Computed values

## alpha-GaN, Li–Sc defect pair (LiGa–ScGa), charge -1, spin 1/2, about C1 symmetry, nucleus: Li with 4 N at 1.95 to 2.36 Å, part of the defect, 2.36 Å from the atom with the most spin
HSE06 results
A(⁷Li) principal value (smallest in magnitude): -0.19 MHz
intermediate-magnitude principal component of the ⁷Li HFC tensor: -8.65 MHz
⁷Li A-tensor eigenvalue with the largest absolute value: -8.78 MHz